When the etch step (*O)3Si(OH) + HF(g) + H2O(g) → (*O)2SiF(OH) + *OH + H2O(g) (HF breaking the Si-O back bond, with H2O as the proton's relay) on amorphous SiO$_2$ with 1.4 × 10¹⁴ free OH groups/cm² (at the Si that starts bonded to O at 1.62, O at 1.64, O at 1.64 and O at 1.66 Å, whose 1.66 Å bond breaks, 1.45 nm² cell) is calculated with HSE06-D3(BJ)//r²SCAN+rVV10 with a ωB97M-V cluster correction (remark: not checked against measurements; one patch of a glass that a learned potential made; one site of one small amorphous model; the surface is metastable, as it has a lower form), the energy change on co-adsorbing the two unreacted molecules (negative means bound) is -1.10 eV, the reaction energy from separated reactants to separated products is -2.16 eV, the energy of the adsorbed products relative to the separated reactants is -2.76 eV and the E$_{des}$ of the gaseous product is 0.60 eV.
When the etch step (*Ge)2(*GeH)Ge(SH) + HF(g) + H2O(g) → (*Ge)(*GeH)GeF(SH) + *GeH + H2O(g) (HF breaking the Ge-Ge back bond, with H2O as the proton's relay) on Ge(100)-(2×1), with one SH and one H on each dimer, and every SH on the same side of the row (at a site where one Ge atom starts bonded to S at 2.26, Ge at 2.45, Ge at 2.46, Ge at 2.50 Å, 1.28 nm² cell) is calculated with RPBE//r²SCAN+rVV10 (remark: not checked against measurements), the total co-adsorption energy of the two molecules in the initial state, negative for binding is -0.42 eV, the reaction energy from the separated reactants to the separated products is 0.83 eV, the most favorable ΔE$_r$ among the sites examined, with reactants and products both at infinite separation is 0.66 eV and the reaction energy before product desorption, relative to the separated reactants is 0.84 eV.
When the etch step *Zr + *OH + HF(g) + HF(g) → *Zr-F + HF(g) + H2O(g) (HF turning OH into H2O, with a second HF as the proton's relay) on monoclinic ZrO$_2$(001) carrying 7.5 bridging OH groups per nm² (1.07 nm² cell) is calculated with rev-vdW-DF2//r²SCAN+rVV10 (remark: not checked against measurements), the energy change on co-adsorbing the two unreacted molecules (negative means bound) is -1.26 eV, the reaction energy from separated reactants to separated products is 0.11 eV, the rxn energy (sep. reactants → sep. products, best site found) is -0.46 eV and the energy of the adsorbed products relative to the separated reactants is -1.66 eV.
We ran HSE06-D3(BJ)//r²SCAN+rVV10 on the etch step (*N)3Si(OH) + H2O(g) + H2O(g) → (*N)2Si(OH)2 + *NH + H2O(g) (H2O breaking the Si-N back bond, with a second H2O as the proton's relay) on β-Si$_3$N$_4$(10$\bar{1}$0) surface with 4.5 NH$_2$ groups and 4.5 NH groups per nm² (1.32 nm² cell) (remark: not checked against measurements) and found that its energy change on co-adsorbing the two unreacted molecules (negative means bound) is -1.24 eV, its reaction energy from separated reactants to separated products is 0.36 eV, its rxn energy (sep. reactants → sep. products, best site found) is -0.27 eV and its energy of the adsorbed products relative to the separated reactants is 0.04 eV.